Within r2SCAN on HSE06 geometries, the N_O–H_i center in theta-aluminum(III) oxide (space group C2/m) (defect charge -1, S = 1/2, O position (3 × Al, d_avg = 1.83 Å), ~Cs point symmetry) (remark: this charge is never the stable one) is found to have a net spin on all the Al atoms of 0.34 electrons, a net spin on all the H atoms of 0.26 electrons, a net spin on all the N atoms of 0.12 electrons and a net spin on all the O atoms of 0.27 electrons.
Within DD-PBE0 on HSE06 geometries, B on Al's site next to Sc on Al's site in wurtzite AlN (space group P63mc) (charge -1, spin 1/2, about C1 symmetry) is found to have a net spin on all the Al atoms of 0.35 electrons, a net spin on all the B atoms of 0.03 electrons, a net spin on all the N atoms of 0.28 electrons and a net spin on all the Sc atoms of 0.34 electrons.